clean W(110) surface, reaction Zr(NMe2)4 → Zr(NMe2)3* + NMe2* (Zr(NMe2)4 = tetrakis(dimethylamido)zirconium), 1.13 nm² cell
functional: optB88-vdW//r2SCAN+rVV10
remark: not checked against measurements
ΔE, separated reactants → adsorbed products: -3.77 eV

amorphous 1:1:2 indium-gallium-zinc oxide, In atom (bonded to 5 O; to 6 O without the defect; 3.89 Å from the defect) at interstitial H (charge -1; as a hydroxyl; nearest metals Ga at 2.5 Å, In at 2.7 Å, Ga at 2.8 Å, In at 3.0 Å and Zn at 3.1 Å)
functional: HSE06 on r2SCAN geometries
remark: such values missed their lab check, which had only other elements; a learned potential made the glass; the structure isn't a minimum in HSE06; metals trap two of the electrons, and in HSE06 such forms are almost never as stable as charge +1; includes a lasting rearrangement of the glass
¹¹⁵In NMR quadrupolar coupling parameter C_Q: -183 MHz

calcium- and titanium-codoped wurtzite AlN, with 8.33% and 8.33% of cation sites occupied, respectively, (0001) film at -2% biaxial strain, one quasi-random Al40Ca4Ti4N48 cell
functional: LDA
remark: the same calculation in r2SCAN+rVV10 missed its lab check
high-frequency relative permittivity ε∞ perpendicular to c: 5.05
high-frequency relative permittivity ε∞ along c: 5.39

the gas-phase dissociative ionization e⁻ + 1-C4F8 → C2F5 + C2F3⁺ + 2 e⁻, parent molecule: octafluoro-1-butene
functional: B2GP-PLYP-D3(BJ)//ωB97X-D3(BJ)
remark: this method's mean absolute error is over its lab check's limit; a ground state's spin is unsure
minimum energy thermochemically required for the reaction at 0 K: 14.44 eV

non-crystalline Al2O3 with 7.2 surface OH groups per square nanometer, reaction MoCl5 → MoCl4* + Cl* at a full inhibitor layer of butanoic acid (bound by nPrCOOH + OH* → C4H7O2* + H2O; 4.5 per nm²), less one molecule per cell,, 1.11 nm² cell, gas at 10 Pa
functional: transition-state theory on optB88-vdW//r2SCAN+rVV10
remark: not checked against measurements; no saddle was found; one patch of a glass that a learned potential made; the product can fall back, so it assumes a further step that takes 1 s; the products lie above the transition state; the reference layer relaxed to a lower form; the slab has a lower form; with estimated vibrations
log10(net TOF / s⁻¹) at 250 °C, without competing reactions: -12.7
log10(net TOF / s⁻¹) at 400 °C, without competing reactions: -11.4
log10(net TOF / s⁻¹) at 550 °C, without competing reactions: -11.8

TiN (100), bare, reaction Ru(tmm)(CO)3 → Ru(tmm)(CO)2* + CO* (Ru(tmm)(CO)3 = tricarbonyl(trimethylenemethane)ruthenium) at a full inhibitor layer of butanal (bound by butanal → C4H7O* + ½ H2; 5.6 per nm²), 1.78 nm² cell
functional: rev-vdW-DF2//r2SCAN+rVV10
remark: not checked against measurements; a higher saddle may lie on the way; from a constrained structure, not a true saddle; its electronic state is in doubt; the inhibitors move aside, over an unknown barrier
reaction barrier from the adsorbed state: 2.66 eV

gas-phase reaction of Cu(PF3) with a free electron to produce Cu and the PF3⁻ anion
functional: PBE0-D3(BJ)//ωB97X-D3(BJ)
remark: not checked against measurements
minimum energy thermochemically required for the reaction at 0 K: 0.54 eV

Al2Sc (#227), scandium vacancy (V_Sc)
functional: r2SCAN + transition-state theory with r2SCAN vibrations
remark: this method missed its lab check on diffusion in compounds
log₁₀ of the defect's own diffusivity (cm²/s, not multiplied by defect concentration) at 300 °C: -10.5

4H-silicon carbide, vacancy-nitrogen pair (V_Si–N_C), 4H polytype, charge -1, spin 1, on the hexagonal site of C and the quasi-cubic site of Si, about Cs symmetry, nucleus: Si with 4 C at 1.82 to 1.90 Å, 1.82 Å from the atom with the most spin, mean of 2 alike, the higher in isotropic coupling's size of 2 such
functional: r2SCAN on HSE06 geometries
remark: the isotropic part lacks core polarization
isotropic hyperfine interaction with the ²⁹Si nucleus: 13.9 MHz
b(²⁹Si) (A∥ = a + 2b): -0.30 MHz

IrAl (Pm-3m), free-standing 1.53 nm diameter [110] nanowire, 58 atoms per repeat, as Al29Ir29
functional: r2SCAN
remark: magnetic here, unlike the bulk, perhaps spuriously
mean relative bond-length change Δd/d0 on relaxing the ideal bulk-truncated structure: -0.9 %
maximum internuclear distance across the wire: 14.3 Å

gas-phase reaction ReO3(OtBu) → ReO3(OH) + Me2C=CH2
functional: r2SCAN-D4//PBE0-D3(BJ)
remark: not checked against measurements
enthalpy of reaction at 298 K: 91.5 kJ/mol

an isolated pair of neutral V and Br atoms, lowest electronic state found, head-on collision, by centre-of-mass energy
functional: scalar-relativistic LDA
remark: not checked against measurements
apsis of the collision at 1000 eV: 0.549 Å
apsis of the collision at 3000 eV: 0.3835 Å

strontium-doped ZrO2 in the polar Pca2_1 phase, Sr on 3.12% of cation sites with compensating V_O on 1.56% of O sites, clamped to the polar phase's (001) plane at -1% biaxial strain, in its own lowest orientation, one quasi-random Zr31SrO63 cell
functional: HSE06 on r2SCAN+rVV10 geometries
remark: not checked against measurements
E_HOMO − E_HOMO(polar Pca2_1 film), anion-aligned: 0.00 eV
lowest unoccupied level relative to that of the polar Pca21 film, aligned at the anions: 0.00 eV

zinc-blende InP (F-43m), N on P's site next to a vacancy of P, charge +3, Cs symmetry, local vibrational mode: the 2nd highest of 3
functional: RPBE at r2SCAN's lattice
vibrational wavenumber in the harmonic approximation using a cell with 64 sites and a single k point: 432 cm⁻¹

a free-standing (110) film of 8 cation layers cut from monoclinic (P21/c) HfO2, at -1.5% biaxial strain, bare
functional: PBEsol on r2SCAN+rVV10 geometries
remark: not checked against measurements
surface energy (mean of both faces, relative to the equally strained crystal): 1.59 J m-2
energy difference ΔE relative to the undeformed monoclinic (P21/c) bulk crystal: 476.5 meV per cation
ΔE_bulk of the parent crystal at the same strain vs. the strain-free m-phase (P21/c): 19.5 meV per cation
abs. face-to-face vacuum-level offset: 0.00 eV

(101)-oriented α-cristobalite SiO2 with a single-silanol surface concentration of 4.9 × 10¹⁴ cm⁻², Sb atom (in C6H19N3Sb; bonded to 3 N, and to O of the surface) of reacted Sb(NMe2)3 (turned into C6H19N3Sb (with H from the slab, on O)), coverage 0.61 per nm²
functional: HSE06 ΔSCF on r2SCAN+rVV10 geometries
remark: not checked against measurements; other products may be lower; less sure, as electrons probably drifted into a level that the hole pulls down
core-level Sb 3d5/2 binding-energy shift (relative to Sb bonded to 3 N in gaseous Sb(NMe2)3): 0.61 eV

a-SiO2 on monolayer MoS2, Mo atom (bonded to 6 S at 2.38 to 2.39 Å; 3.1 Å into the monolayer MoS2 from the interface) in a stack
functional: HSE06 ΔSCF on HSE06+D3(BJ) geometries
remark: atoms' shifts narrowly missed their lab check; one small model of the interface
core-level Mo 3d binding-energy shift (relative to the mean line inside the monolayer MoS2): 0.00 eV

polar orthorhombic (Pca21) Hf0.75Zr0.25O2 with La on 6.25% of the cation sites and compensating vacancies on 1.56% of the O sites, stress-free, one quasi-random Hf23Zr7La2O63 cell
functional: r2SCAN+rVV10
direction-averaged clamped-strain static permittivity: 22.8
static dielectric constant along the long a axis at fixed strain: 20.3
ε22(0), electronic plus ionic, at fixed strain: 23.9
static dielectric tensor component ε33 at fixed strain, with 3 along the polar axis c: 24.2

InP (F-43m) with Cd on 3.7% of the In sites (7.3×10²⁰ cm⁻³), periodic array of neutral dopants, at the undoped r2SCAN+rVV10 lattice, no spin-orbit coupling
functional: r2SCAN
remark: not checked against measurements
doped-to-undoped band velocity ratio at the Fermi surface, corrected for supercell band folding: 0.98
Bloch spectral weight of the unfolded band at the Fermi level EF: 92 %
projection of the band onto Cd atoms at the Fermi surface: 3.4 %
replaced-atom character of the undoped band at the Fermi surface: 1.0 %

amorphous In-Zn oxide (In:Zn = 1:5), O atom (bonded to 1 In and 3 Zn; to 2 In and 3 Zn without the defect; 3.92 Å from the defect) at interstitial H (charge +1; as a hydroxyl; nearest metals Zn at 2.4 Å, Zn at 2.5 Å, Zn at 2.6 Å, Zn at 2.6 Å and Zn at 2.7 Å)
functional: r2SCAN
remark: such values missed their lab check; a learned potential made the glass; includes a lasting rearrangement of the glass
C_Q (e²qQ/h) of ¹⁷O: 2.25 MHz
quadrupolar asymmetry parameter ηQ: 0.67

alpha-quartz germanium dioxide (#152), interstitial silicon atom (Si_i)
functional: r2SCAN
remark: the guest may have taken a host atom's site; this charge state isn't settled
QTAIM charge of the Si atom with the defect in the +4 charge state: 3.32 e
QTAIM charge of the Si atom with the defect in the +3 charge state: 3.34 e
QTAIM charge of the Si atom with the defect in the +2 charge state: 3.33 e

amorphous In-Ga oxide (In:Ga = 1:1), In atom (neighbours O at 2.02, 2.11, 2.13, 2.16 and 2.22 Å; nearest metal In at 3.12 Å; 2.3 Å from the defect) at an O vacancy (charge +1; the missing O was bonded to 3 In and 1 Ga; nearest metals Ga at 1.8 Å, In at 2.3 Å, In at 2.6 Å, In at 2.7 Å and Ga at 3.6 Å)
functional: r2SCAN
remark: a learned potential made the glass; this form is never the stable one in HSE06
s-orbital spin population in the atom's PAW sphere: 0.007 electrons
np↑ − np↓ within the atomic PAW sphere: 0.007 electrons
d-orbital spin population in the atom's PAW sphere: 0.007 electrons

Ag at the Σ9 (114)[1-10] symmetric tilt grain boundary in bcc Mo, substituting for Mo, 4.75 solute atoms per nm²
functional: r2SCAN + Landauer transport
remark: this method missed its lab check on pure metals' clean boundaries; may not be converged
excess specific resistance relative to the clean boundary: 0.241 fΩ m²
resistance-area product: 1.13 fΩ m²
mean electron reflectivity: 58.2 %
area-normalised Landauer conductance, G/A: 0.5140 ×10¹⁵ S/m²

amorphous 2:1:2 indium-gallium-zinc oxide, Zn atom (bonded to 5 O; to 4 O without the defect; 2.63 Å from the defect) at interstitial H (charge -1; as a hydroxyl; nearest metals Zn at 2.3 Å, Ga at 2.5 Å, Ga at 2.5 Å, Zn at 2.6 Å and Zn at 2.8 Å)
functional: LAK on r2SCAN geometries
remark: such values missed their lab check; a learned potential made the glass; metals trap two of the electrons, and in HSE06 such forms are almost never as stable as charge +1
zinc-67 quadrupolar coupling C_Q: 14.7 MHz